Calculated properties

InCl₃-adsorbed hydroxylated α-Al₂O₃ (0001) surface, 15.3 bridging OH groups/nm², 0.73 intact molecules per nm²
functional: ωB97M-V//r2SCAN+rVV10
remark: not checked against measurements; counts from the monomer, though the vapour can be largely dimers
adsorption energy (negative if bound): -2.46 eV

SiH4 adsorbed on bare W(110), coverage 0.88 per nm², intact
functional: rev-vdW-DF2
remark: the same calculation in r2SCAN+rVV10 missed its lab check; partly dissociated, with a bond stretched by over 18%; at best metastable, as a reacted form is lower in r2SCAN+rVV10
adsorption energy (negative if bound): -2.69 eV

CH₃Cl* on Si-terminated PtSi(011) (setting with b < a < c)
functional: RPBE//rev-vdW-DF2
remark: the same calculation in rev-vdW-DF2 missed its lab check
adsorption energy (negative if bound): 0.16 eV
formation energy (against CH4(g), HCl(g) and H2(g)): 1.10 eV

HNEt2 adsorbed on Ru(0001), with a full layer of H in fcc hollows, 0.99 intact molecules per nm²
functional: vdW-DF2
remark: not checked against measurements
adsorption energy (negative if bound): -0.44 eV

SiMeCl3 adsorbed on bare Ge(100), with buckled dimers (p(2×2)), 0.78 intact molecules per nm²
functional: RPBE-D3//r2SCAN+rVV10
remark: the same calculation in r2SCAN+rVV10 missed its lab check; at best metastable, as a reacted form is lower in r2SCAN+rVV10
adsorption energy (negative if bound): -0.41 eV

BCl3 adsorbed on hydroxylated rutile SnO2(110), with 4.7 terminal OH and 4.7 bridging OH per nm², coverage 0.78 per nm², intact
functional: HSE06-D3//r2SCAN+rVV10
remark: not checked against measurements; depends on the slab's thickness
adsorption energy (negative if bound): -1.45 eV

GaEt3 adsorbed on bare monoclinic HfO2(-111), 0.76 intact molecules per nm²
functional: r2SCAN+rVV10
remark: not checked against measurements
adsorption energy (negative if bound): -1.91 eV

adsorbed O₂ on Rh(111) (cyclopentadienyl precoverage 1.9 nm⁻²), periodic surface cell of 1.57 square nanometres
functional: optB88-vdW//rev-vdW-DF2
remark: the same calculation in rev-vdW-DF2 missed its lab check on clean surfaces
adsorption energy (negative if bound): -1.99 eV

BF₃ adsorbate on Mo(111)
functional: optB88-vdW//rev-vdW-DF2
remark: the same calculation in rev-vdW-DF2 missed its lab check
adsorption energy (negative if bound): -1.23 eV
formation energy (against HF(g), BH3(g) and H2(g)): -5.46 eV

Ir(MeCp)(chd) adsorbed on Ir(111), chd: 1,3-cyclohexadiene
functional: RPBE//rev-vdW-DF2
remark: the same calculation in rev-vdW-DF2 missed its lab check
adsorption energy (negative if bound): 0.53 eV
formation energy (against Ir(s), CH4(g) and H2(g)): 15.56 eV

NF₃ on clean NiAl(110), 1.08 intact molecules per nm²
functional: rev-vdW-DF2
remark: the same calculation in r2SCAN+rVV10 missed its lab check; at best metastable, as a reacted form is lower in r2SCAN+rVV10
adsorption energy (negative if bound): -0.13 eV

Hf(NMe2)4 adsorbed on β-Si3N4(0001) with 6.0 OH and 6.0 NH per nm², coverage 0.67 per nm², intact
functional: RPBE-D3//r2SCAN+rVV10
remark: not checked against measurements; the surface is metastable, as it has a lower form; at best metastable, as a reacted form is lower in r2SCAN+rVV10
adsorption energy (negative if bound): -0.89 eV

SiMe3(NHSiMe3) adsorbed on bare amorphous InGaZnO4, 0.86 intact molecules per nm²
functional: r2SCAN+rVV10
remark: not checked against measurements; one small patch, and a learned potential made the glass; a bond of the surface opens
adsorption energy (negative if bound): -2.25 eV

HfF₄ on clean Cu₂O(111), 0.81 intact molecules per nm²
functional: RPBE-D3//r2SCAN+rVV10
remark: not checked against measurements; distant slab atoms move, so it may depend on the cell's size; the surface is metastable, as it has a lower form
adsorption energy (negative if bound): -1.61 eV

CH3F adsorbed on Si-terminated C49-TiSi2(021) (axes a < c < b)
functional: rev-vdW-DF2
remark: this method missed its lab check
adsorption energy (negative if bound): -0.19 eV
formation energy (against CH4(g), HF(g) and H2(g)): 0.92 eV

Zn(C₂H₅)₂ adsorbate on Ni(111)
functional: rev-vdW-DF2
remark: this method missed its lab check; some starts fell apart, so it may be short-lived
adsorption energy (negative if bound): -1.15 eV
formation energy (against Zn(s), CH4(g) and H2(g)): 2.60 eV